1. ordered In₀.₂Ga₀.₈P₀.₈Sb₀.₂ (Imm2), +1% biaxial strain in the (001) plane: HSE06 average volume per atom 23.0 A^3/atom
2. BaPbSn₂O₆ (Amm2), -0.5% biaxial strain in the (001) plane: r2SCAN average volume per atom 13.9 A^3/atom
3. RbBaCl3 (P4/mbm): r2SCAN average volume per atom 38.8 A^3/atom
4. ordered TiSe₁.₅Te₀.₅ (P6̄m2), -1.2% uniaxial strain along [0001]: rev-vdW-DF2 average volume per atom 22.8 A^3/atom